DFT results

Task: estimate the MACE-MPA-0 (machine-learned potential) result for tetragonal RbAgC₂ (space group P4/mmm, No. 123).
Answer: formation energy 0.3 eV per atom

Q: What does DFT-LDA give for rhombohedral BaIn₂SnO₆ (space group R3, No. 146)?
A: The formation energy is -2.2 eV per atom.

Q: What does r2SCAN meta-GGA give for SiGe5P6 (space group Cm) (remark: doubtful: it includes the strain energy of another functional's geometry)?
A: The formation energy is 0.0 eV per atom.

Q: What does rev-vdW-DF2 give for tetragonal TaPt₂Ag (space group P4/mmm, No. 123) (remark: doubtful: it includes the strain energy of another functional's geometry)?
A: The formation energy is -0.4 eV per atom.

Task: estimate the RPA@r²SCAN result for rhombohedral V₂MoN₃ (space group R32, No. 155).
Answer: formation energy -0.9 eV per atom

Task: estimate the optB86b-vdW result for monoclinic RaS₂ (space group C2/c, No. 15) (remark: doubtful: it includes the strain energy of another functional's geometry).
Answer: formation energy -1.5 eV per atom

Q: What does MACE-MPA-0 (machine-learned potential) give for tetragonal CoPd₇ (space group I4/mmm, No. 139)?
A: The formation energy is 0.0 eV per atom.

Task: estimate the DFT-LDA result for rhombohedral LiYTe₂ (space group R3m, No. 160).
Answer: formation energy -1.0 eV per atom

Q: What does MACE-MPA-0 (machine-learned potential) give for thortveitite-type Sc₂Si₂O₇?
A: The formation energy is -3.3 eV per atom.

Q: What does RPA@PBEsol give for orthorhombic CoFeB₂ (space group Amm2, No. 38) (remark: doubtful: it includes the strain energy of another functional's geometry)?
A: The formation energy is -0.3 eV per atom.

Q: What does r²SCAN-L give for monoclinic Sn₃TeS₃Se₂ (space group Cm, No. 8) (remark: doubtful: it includes the strain energy of another functional's geometry)?
A: The formation energy is -0.4 eV per atom.

Q: What does r2SCAN meta-GGA give for Y4ZnAl3 (space group P4/mmm)?
A: The formation energy is -0.5 eV per atom.

Task: estimate the BEEF-vdW result for orthorhombic SrPt₃O₆ (space group Cmmm, No. 65) (remark: doubtful: it includes the strain energy of another functional's geometry).
Answer: formation energy -1.0 eV per atom

Q: What does PBEsol+D3 give for tetragonal LiCa₂NTe (space group P4/mmm, No. 123)?
A: The formation energy is -1.4 eV per atom.

Q: What does DFT (PBEsol) give for orthorhombic Mn₂FeB₂ (space group Cmmm, No. 65)?
A: The formation energy is -0.4 eV per atom.

Q: What does PET-OMAD-S (machine-learned potential) give for tetragonal ordered In₀.₂Ga₀.₈As (space group I4̄, No. 82)?
A: The formation energy is -0.3 eV per atom.